DFT results

[LDA] Mg₂ZnCdS₄ [Cm]: calculated band gap E_g = 2.06 eV
[SOGGA] platinum(II,IV) oxide [Pm-3n]: calculated band gap E_g = 0.00 eV
[HSE06] Cd2Si2AsP3 [C2]: calculated band gap E_g = 1.91 eV
[HSE06] Hg3S2Se [Cmc21], (010) surface, 3.6 Å film: calculated band gap E_g = 1.68 eV
[r2SCAN] Ca₄Mg₂Co₃Rh [C2]: calculated band gap E_g = 0.00 eV
[r2SCAN] In₂ZrF₆ [C2/m], (010) face, film 11.6 angstroms in thickness: calculated band gap E_g = 2.94 eV
[N12-SX] lanthanum diarsenide [P2₁/c]: calculated band gap E_g = 0.35 eV
[HSE06] LaRhGe [I4₁md], (110) face, film 4.6 angstroms in thickness: calculated band gap E_g = 0.00 eV
[AM05] LaAuIn, film with its surfaces parallel to the (001) planes, approximately 12 Å thick, indexed in the unit cell of the ordered structure: calculated band gap E_g = 0.00 eV
[HSE06] AuCuIn [I4mm], (100) surface, 8.5 Å film: calculated band gap E_g = 0.00 eV
[PBEsol] ordered Mg₀.₇₅Zn₀.₂₅O [Imm2], (100) face, film 5.2 angstroms in thickness: calculated band gap E_g = 2.31 eV
[HSE06] HfAu2Al [P63/mmc], (10-10) surface, 3.8 Å film: calculated band gap E_g = 0.00 eV
[HSE06] Ga₂Al₃BSb₂As₄ [Cm]: calculated band gap E_g = 0.39 eV
[HSE06] SrCaAs2P4 [P1]: calculated band gap E_g = 1.09 eV
[HSE12+SOC] Cd₂HgSe₂Te [Imm2], (010) face, film 11.1 angstroms in thickness: calculated band gap E_g = 1.64 eV
[PBEsol] Al₄SnSiTe₂ [I-4]: calculated band gap E_g = 0.90 eV
[HSE06+D3(BJ)] AsP₂S₆ [P-31m]: calculated band gap E_g = 0.00 eV
[PBEsol] TaPd₂, film with its surfaces parallel to the (001) planes, t ≈ 12 Å, outermost Pd atoms replaced with Ni: calculated band gap E_g = 0.00 eV
[HSE06] titanium orthosilicate, film with its surfaces parallel to the (010) planes, roughly 9 angstroms thick, using the ordered phase's crystallographic axes, outermost oxygen atoms replaced by selenium (remark: doubtful: the run may have ended in a false, metastable or unconverged electronic or spin state): calculated band gap E_g = 0.00 eV
[r2SCAN] Zr₄CoPt [I422]: calculated band gap E_g = 0.00 eV
[HSEsol+SOC] Cu₂HgSiS₄ [I-42m], (100) face, film 5.4 angstroms in thickness: calculated band gap E_g = 1.77 eV
[r2SCAN] ordered MgSe₀.₅Te₀.₅ [P4/mmm], (110) face, film 17.1 angstroms in thickness: calculated band gap E_g = 1.59 eV
[vdW-DF-C09] Zr6AlN [R-3], (11-20) surface, 12.6 Å film: calculated band gap E_g = 0.00 eV
[HSE12s] Zr₂ZnAl, film with its surfaces parallel to the (100) planes, approximately 11 Å in thickness, {110}-oriented in the parent tetragonal frame, indium in place of the outermost aluminum: calculated band gap E_g = 0.00 eV
[r2SCAN-L] AgIn₈ [I4/mmm]: calculated band gap E_g = 0.00 eV
[PBEsol+DMFT] manganese carbonate [P2/c], (010) face, film 14.3 angstroms in thickness (remark: not the ground state): calculated band gap E_g = 4.69 eV
[r2SCAN] SiSn [P-3m1], (10-10) surface, 14.7 Å film, hydrogen-capped: calculated band gap E_g = 0.81 eV
[HSE06] copper niobate [P-1], (100) face, film 3.6 angstroms in thickness (remark: not the ground state): calculated band gap E_g = 3.17 eV [measured: bulk CuNb2O6 (phase not stated): band gap = 1.9 eV]
[HSE12s] La2Zr3Zn2, (11-20) film, about 8 Å thick (on the ordered crystal's own axes): calculated band gap E_g = 0.00 eV
[HISS] HfVGa [P4/nmm], (100) surface, 9.2 Å film: calculated band gap E_g = 0.00 eV
[HSE06] Mg2ScPd [F-43m], (110) surface, 4.7 Å film: calculated band gap E_g = 0.00 eV
[N12-SX] Rb₂TeSe₂ [Cmc2₁], (110) face, film 19.0 angstroms in thickness: calculated band gap E_g = 1.83 eV